N5 Nb4 Ti1 (space group I4/mmm), Ta_Nb (site 1 of 2), 1 out of 20 by PBE -> D(E) averaged from about 0.4 eV below to about 0.4 eV above E_F 0.458 states/eV per atom
carbon (C) (space group C2/m), neutral V_C (site 2 of 2), 36 atoms per supercell by B3LYP (remark: doubtful: the moment doesn't fit the electron count, so bands are partly filled on this k-mesh) -> calculated E_LUMO − E_HOMO 0.000 eV, net μ_spin per cell 1 Bohr magnetons, maximum site-projected spin moment 0.165 Bohr magnetons